Simulation summary

1. ordered Ba0.75Ca0.25O (Pm-3m): HSE06 polycrystalline Poisson's ratio ν (Hill average) 0.281, longitudinal wave speed cL in a polycrystal 5.066 km/s, isotropic aggregate VS 2.796 km/s, Debye temperature from elastic constants 343.9 K
2. Zr2BN (001) surface (Cmcm), 8.0 Å film: PBEsol surface energy 2.84 J/m2
3. yttrium silver silicide (YAg2Si2) (I4/mmm), Ti-on-Y substitution (Ti_Y), 1 in 5: PBEsol N(E) within ~0.4 eV of EF 0.290 states/eV per atom, spin polarisation in the vicinity of the Fermi level 2.79 %, largest atomic spin magnetic moment 0.192 μ_B
4. francium zinc phosphide (Fr4ZnP2) (R-3m), neutral vacancy on the Fr sublattice (V_Fr) (6-fold site), 28-atom cell: r2SCAN average displacement of first-nearest-neighbor atoms away from the defect site 0.081 Å, maximum displacement of a host atom from its unrelaxed position 0.352 Å
5. GeSiC3 (Cm), B substituting for C (site 6 of 6), 1 in 18: GFN1-xTB (tight binding) N(E) within ~0.4 eV of EF 0.095 states/eV per atom
6. NaAsS2 (C2/c), (001) surface, 5.5 Å film: r2SCAN EA 3.97 eV
7. Hf2PtGa2 (C2/m): SevenNet-l3i5 (machine-learned potential) lowest zone-center optical phonon frequency (negative if imaginary) 48.26 cm⁻¹
8. sodium actinium bismuth selenide (Na2AcBiSe4) (P2/m), neutral O at an interstitial site (O_i), 32-atom cell: HSE06 calculated widest band gap in the vicinity of the Fermi level 2.030 eV, calculated energy gap between occupied and unoccupied states 2.030 eV